Computed values

chalcopyrite ZnSiSb$_2$ / MS1 / hole mass (harmonic mean over directions): 0.126 m_e
D03 Cu$_3$Al, Zn incorporated on the Cu sublattice (next to 8 Cu), site fraction 1/24 / DFT-PBEsol (remark: doubtful: the k-mesh, or the interpolation on it, may be too coarse) / density of states within about 0.4 eV of the Fermi level: 0.273 states/eV per atom
IrPt$_2$S$_6$ [C2/m], neutral S vacancy defect (next to 3 Pt), 27-atom cell, μ$_i$ = μ$_i$(pure element) / SevenNet-l3i5 (machine-learned potential) (remark: doubtful: it includes the strain energy of another functional's geometry) / defect formation energy: 1.02 eV
NbPd$_2$ [I4/mmm], (110) face, 11.8 Å thick / DFT-r2SCAN / mean distance to the nearest neighbour: 2.690 Å / distance between the film's outermost nuclei: 9.396 Å / shortest distance between two atoms: 2.658 Å
TaNi$_4$Al$_5$ [P4/mmm], (110) face, 6.0 Å thick / DFT-r2SCAN (remark: doubtful) / density of states within about 0.2 eV of the Fermi level: 0.563 states/eV per atom
Rb2ThSnS4 [P2/m], neutral Sn vacancy, 32-atom cell / r²SCAN+D3(BJ) / computed widest gap near the Fermi level: 0.927 eV / computed gap between filled and empty levels: 0.838 eV
FeBi2F8 [C2/m] / PBEsol+SOC / net moment: 0.36 μB per atom
CaSn$_2$Bi$_2$ [P2$_1$/m] / DFT-PBEsol / volume: 28.5 Å³ per atom